| crystal | symmetry | theory | maximum local spin magnetic moment μ_spin within a sphere [μB] |
|---|---|---|---|
| orthorhombic CCo2La2Sn | #71 | DFT-r2SCAN | 0.86 |